| Formula | Symmetry | Case | Method | Result | experiment |
|---|---|---|---|---|---|
| Sc4GeSe3 | I4/mmm | - | r²SCAN | square root of the per-axis mean-square displacement (MSD) of Sc at 298 K 0.088 angstrom; square root of the per-axis mean-square displacement (MSD) of Ge at 298 K 0.076 angstrom; square root of the per-axis mean-square displacement (MSD) of Se at 298 K 0.079 angstrom | - |
| hexagonal PbTe | P6_3/mmc | - | r2SCAN and r2SCAN+rVV10 | high-frequency dielectric constant 18.0; index of refraction 4.24; birefringence Δn 0.541; R (below Eg) 0.383; αe 14.1 Å³ per formula unit; highest polar LO phonon frequency 122 1/cm | PbTe (Fm-3m): electronic permittivity = 32.8 (low temperature), refractive index = 5.7 (infrared), zone-centre LO phonon = 114 cm⁻¹ (temperature-independent, neutron scattering and tunneling) |
| triclinic P2PtSi3 | P1 | T/K = 300 | r²SCAN | median MFP of heat-carrying phonons 400 nm; median speed of heat-carrying phonons 3.6 km s⁻¹; median τph (heat carriers) 100 ps | - |
| WNiP | P-62m | - | PBEsol + SOC | plasma frequency along the a axis 2.6 eV; plasma frequency ωp along c 2.6 eV | - |
| monoclinic C4H4CoN2O6V2 | C2/c | - | r2SCAN+rVV10 | percent expansion of the a axis for 1% volume expansion 0.04; percent change in lattice parameter b per 1% change in volume 0.60; percentage change in lattice constant c for a volume change of 1% 0.32 | - |
| Y2HfS5 | Pnma | at 600 K | r²SCAN | wavenumber below which vibrational modes carry 50% of the heat current 47 1/cm; wavenumber below which vibrational modes carry 90% of the heat current 131 1/cm | - |
| tetragonal ClOY | P4/nmm | T/K = 600 | r²SCAN | lattice thermal conductivity along the a axis within a single 100 nm grain 3.2 W/(m·K); lattice thermal conductivity along the b axis within a single 100 nm grain 3.2 W/(m·K); κL along c in a single 100 nm grain 0.82 W/(m·K) | - |
| tetragonal BaGa2Te4 | P4/nbm | - | r2SCAN+rVV10 | isochoric specific heat capacity (298 K) 0.215 J/g·K | - |